Computed values

At the binary-encounter-Bethe (BEB) theory on Hartree-Fock orbitals with an ωB97M-V threshold level, gaseous Mg(NH2)(OiPr) (name: amido(isopropoxo)magnesium) (remark: not checked against measurements) shows a total electron ionization cross section at 10 eV of 0.177 Å², a total electron ionization cross section at 12 eV of 0.712 Å², a total electron ionization cross section at 15 eV of 2.05 Å², a total electron ionization cross section at 20 eV of 5.28 Å², a total electron ionization cross section at 30 eV of 9.96 Å² and a total electron ionization cross section at 50 eV of 13.9 Å².